1. amorphous Ga2O3, Ga atom (bonded to 4 O and 1 H; to 5 O without the defect; 1.81 Å from the defect) at an O vacancy with one H 2.6 Å away (charge -1; as H on metal; the missing O was bonded to 4 Ga; the metals nearest to the vacant site are Ga at 1.5 Å, Ga at 1.8 Å, Ga at 2.3 Å, Ga at 2.3 Å and Ga at 3.3 Å): LAK on r²SCAN geometries (remark: such values missed their lab check; a learned potential made the glass; metals trap two of the electrons) C_Q(⁷¹Ga) -13.1 MHz
2. amorphous Ga-Zn-O with Ga:Zn = 5:1, Ga atom (with a share of the trapped electrons; neighbours O at 1.91, 1.92 and 1.98 Å; nearest metal Ga at 2.60 Å; 1.38 Å from the defect) at an O vacancy (charge 0; the missing O was bonded to 3 Ga; nearest metals Ga at 1.4 Å, Ga at 1.6 Å, Ga at 2.0 Å, Ga at 2.8 Å and Zn at 3.1 Å): DFT-r2SCAN (remark: such values missed their lab check; a learned potential made the glass) C_Q(⁷¹Ga) -16.1 MHz, asymmetry parameter of the nuclear quadrupole interaction 0.63
3. amorphous Ga-Zn-O with Ga:Zn = 1:1, Ga atom (bonded to 4 O; 2.56 Å from the defect) at an O vacancy holding two H (charge +2; as one H on metal and a hydroxyl; the missing O was bonded to 2 Ga and 1 Zn; nearest metals Ga at 1.9 Å, Ga at 1.9 Å, Ga at 3.5 Å, Zn at 3.8 Å and Ga at 3.8 Å): LAK on r²SCAN geometries (remark: such values missed their lab check; a learned potential made the glass; includes a lasting rearrangement of the glass) C_Q(⁷¹Ga) -27.6 MHz
4. amorphous In-Ga-Zn oxide (In:Ga:Zn = 2:3:1), Ga atom (bonded to 4 O; 3.88 Å from the defect) at an O vacancy holding one H (charge +1; as H on metal; the missing O was bonded to 2 In and 2 Ga; nearest metals Ga at 1.9 Å, Ga at 2.2 Å, In at 2.4 Å, In at 2.4 Å and Zn at 3.5 Å): LAK on r²SCAN geometries (remark: such values missed their lab check; a learned potential made the glass) C_Q(⁷¹Ga) 15.0 MHz
5. amorphous In-Ga-O with In:Ga = 2:1, Ga atom (bonded to 5 O at 1.86 to 2.35 Å), quenched structure 7, no defects: DFT-r2SCAN (remark: such values missed their lab check; a learned potential made the glass) C_Q(⁷¹Ga) 19.5 MHz, asymmetry parameter of the nuclear quadrupole interaction 0.87
6. amorphous Ga-Zn-O with Ga:Zn = 2:1, Ga atom (bonded to 4 O at 1.84 to 1.88 Å), quenched structure 5, no defects: HSE06 on r²SCAN geometries (remark: such values missed their lab check; a learned potential made the glass) C_Q(⁷¹Ga) 34.1 MHz
7. amorphous Ga-Zn-O with Ga:Zn = 1:5, Ga atom (bonded to 4 O; 3.95 Å from the defect) at an O vacancy holding one H (charge +1; as H on metal; the missing O was bonded to 1 Ga and 3 Zn; nearest metals Zn at 1.7 Å, Zn at 2.1 Å, Zn at 2.2 Å, Ga at 3.0 Å and Zn at 3.4 Å): LAK on r²SCAN geometries (remark: such values missed their lab check; a learned potential made the glass) C_Q(⁷¹Ga) -17.8 MHz
8. amorphous In-Ga-O with In:Ga = 1:5, Ga atom (bonded to 4 O; to 5 O without the defect; 3.40 Å from the defect) at an O vacancy (charge +2; the missing O was bonded to 1 In and 2 Ga; nearest metals In at 1.9 Å, Ga at 2.0 Å, Ga at 2.6 Å, Ga at 2.7 Å and In at 3.3 Å): HSE06 on r²SCAN geometries (remark: such values missed their lab check; a learned potential made the glass; includes a lasting rearrangement of the glass) C_Q(⁷¹Ga) -19.7 MHz
9. In-Ga-Zn oxide (amorphous, 2:1:3 metal atomic ratio), Ga atom (bonded to 5 O; 3.26 Å from the defect) at two interstitial H from a split H2 (charge 0; as one H on metal and a hydroxyl; the metals nearest to either H are Zn at 1.7 Å, Zn at 1.8 Å, Zn at 2.2 Å, In at 2.6 Å and In at 2.8 Å): HSE06 on r²SCAN geometries (remark: such values missed their lab check; a learned potential made the glass) C_Q(⁷¹Ga) -10.4 MHz
10. In-Ga-Zn oxide (amorphous, 2:1:2 metal atomic ratio), Ga atom (bonded to 4 O; to 5 O without the defect; 2.07 Å from the defect) at an O vacancy (charge +2; the missing O was bonded to 1 In, 1 Ga and 2 Zn; nearest metals Ga at 2.1 Å, Zn at 2.4 Å, In at 2.6 Å, Zn at 2.8 Å and In at 3.1 Å): LAK on r²SCAN geometries (remark: such values missed their lab check; a learned potential made the glass; includes a lasting rearrangement of the glass) C_Q(⁷¹Ga) 25.6 MHz
11. reduced-density amorphous InGaZnO4 (ρ = 4.75 g cm⁻³), Ga atom (bonded to 4 O; 3.68 Å from the defect) at an O vacancy holding two H (charge 0; as two H on metals; the missing O was bonded to 1 In and 3 Zn; nearest metals Zn at 1.8 Å, In at 1.9 Å, Zn at 2.0 Å, Zn at 3.2 Å and Zn at 3.2 Å): DFT-r2SCAN (remark: such values missed their lab check; a learned potential made the glass; includes a lasting rearrangement of the glass) C_Q(⁷¹Ga) 25.9 MHz, asymmetry parameter of the nuclear quadrupole interaction 0.19
12. amorphous In-Ga-Zn oxide (In:Ga:Zn = 1:4:1), Ga atom (neighbours O at 1.89, 1.94, 2.04 and 2.06 Å; H at 1.59 Å; nearest metal Ga at 3.06 Å; 1.59 Å from the defect) at an O vacancy holding one H (charge +1; as H on metal; the missing O was bonded to 1 In and 2 Ga; nearest metals Ga at 2.0 Å, In at 2.1 Å, Ga at 2.2 Å, Ga at 3.1 Å and In at 3.6 Å): HSE06 on r²SCAN geometries (remark: such values missed their lab check; a learned potential made the glass) C_Q(⁷¹Ga) -23.8 MHz, asymmetry parameter of the nuclear quadrupole interaction 0.88
13. amorphous Ga-Zn-O with Ga:Zn = 1:2, Ga atom (bonded to 4 O at 1.83 to 1.89 Å) (the higher in coupling of 2 such), quenched structure 5, no defects: HSE06 on r²SCAN geometries (remark: such values missed their lab check; a learned potential made the glass) C_Q(⁷¹Ga) 14.8 MHz
14. amorphous In-Ga-Zn oxide (In:Ga:Zn = 3:1:2), Ga atom (bonded to 4 O; 3.73 Å from the defect) at interstitial H (charge -1; as H on metal; nearest metals Ga at 1.7 Å, In at 1.9 Å, In at 2.3 Å, Zn at 3.2 Å and Ga at 3.5 Å): HSE06 on r²SCAN geometries (remark: such values missed their lab check; a learned potential made the glass; usually not the lowest form at this charge; the sign means little, as η is near 1) C_Q(⁷¹Ga) -8.5 MHz
15. In-Ga-Zn oxide (amorphous, 1:2:1 metal atomic ratio), Ga atom (bonded to 4 O; 3.76 Å from the defect) at interstitial H (charge -1; as a hydroxyl; nearest metals Zn at 2.5 Å, Zn at 2.5 Å, Ga at 2.6 Å, Ga at 2.6 Å and Ga at 2.9 Å): HSE06 on r²SCAN geometries (remark: such values missed their lab check; a learned potential made the glass; metals trap two of the electrons, and in HSE06 such forms are almost never as stable as charge +1; includes a lasting rearrangement of the glass) C_Q(⁷¹Ga) 14.7 MHz
16. amorphous In-Ga oxide (In:Ga = 3:1), Ga atom (bonded to 4 O; 3.65 Å from the defect) at an O vacancy holding one H (charge -1; as H on metal; the missing O was bonded to 2 In and 2 Ga; nearest metals Ga at 1.8 Å, In at 2.3 Å, In at 2.6 Å, Ga at 3.4 Å and Ga at 3.5 Å): LAK on r²SCAN geometries (remark: such values missed their lab check; a learned potential made the glass; the structure isn't a minimum in HSE06; it may ionize in a larger cell; metals trap two of the electrons, and in HSE06 such forms are almost never as stable as charge +1; includes a lasting rearrangement of the glass) C_Q(⁷¹Ga) 22.0 MHz
17. In-Ga-Zn oxide (amorphous, 3:2:1 metal atomic ratio), Ga atom (bonded to 4 O; 3.16 Å from the defect) at an O vacancy holding two H (charge 0; as two H on metals; the missing O was bonded to 1 In and 2 Ga; nearest metals Ga at 2.1 Å, In at 2.1 Å, Ga at 2.4 Å, Ga at 3.2 Å and In at 3.7 Å): HSE06 on r²SCAN geometries (remark: such values missed their lab check; a learned potential made the glass) C_Q(⁷¹Ga) 22.8 MHz
18. amorphous In-Ga-O with In:Ga = 1:2, Ga atom (bonded to 5 O; to 4 O without the defect; 2.40 Å from the defect) at interstitial H (charge -1; as a hydroxyl; nearest metals Ga at 2.4 Å, Ga at 2.4 Å, Ga at 2.5 Å, In at 2.6 Å and Ga at 3.1 Å): HSE06 on r²SCAN geometries (remark: such values missed their lab check; a learned potential made the glass; metals trap two of the electrons, and in HSE06 such forms are almost never as stable as charge +1; includes a lasting rearrangement of the glass) C_Q(⁷¹Ga) -23.7 MHz